DFT results

cubic Hg<sub>3</sub>CdF<sub>8</sub> [Pm-3m, No. 221]
functional: r2SCAN
calculated E<sub>g</sub>^dir (with SOC): 1.54 eV

Sr2ThH8 [Immm]
functional: r2SCAN
calculated E<sub>g</sub>^dir (with SOC): 2.86 eV

monoclinic CsTlBe<sub>2</sub>F<sub>8</sub> [C2/m, No. 12]
functional: r2SCAN
calculated E<sub>g</sub>^dir (with SOC): 3.98 eV

monoclinic RaCaBr<sub>4</sub> [P2/c, No. 13]
functional: r2SCAN+rVV10
calculated E<sub>g</sub>^dir (with SOC): 4.77 eV

TlCaInCl6 [P-31c]
functional: r2SCAN+rVV10
calculated E<sub>g</sub>^dir (with SOC): 3.55 eV

RbPb3Br7 [C2/m]
functional: r2SCAN+rVV10
calculated E<sub>g</sub>^dir (with SOC): 2.44 eV

triclinic Ba<sub>2</sub>LaGaTe<sub>5</sub> [P-1, No. 2]
functional: r2SCAN+rVV10
calculated E<sub>g</sub>^dir (with SOC): 1.59 eV

monoclinic Rb<sub>3</sub>Y<sub>2</sub>BiSe<sub>6</sub> [C2/m, No. 12]
functional: r2SCAN+rVV10
calculated E<sub>g</sub>^dir (with SOC): 2.33 eV

monoclinic NaPb<sub>2</sub>InCl<sub>8</sub> [P2/m, No. 10]
functional: r2SCAN+rVV10
calculated E<sub>g</sub>^dir (with SOC): 2.91 eV

Rb2AgBiCl6 [I4/m]
functional: r2SCAN+rVV10
calculated E<sub>g</sub>^dir (with SOC): 2.21 eV

monoclinic K<sub>2</sub>SrPbBr<sub>6</sub> [P2<sub>1</sub>/c, No. 14]
functional: r2SCAN+rVV10
calculated E<sub>g</sub>^dir (with SOC): 3.54 eV

monoclinic Rb<sub>2</sub>SrSn<sub>2</sub>S<sub>4</sub> [C2/m, No. 12]
functional: r2SCAN+rVV10
calculated E<sub>g</sub>^dir (with SOC): 1.17 eV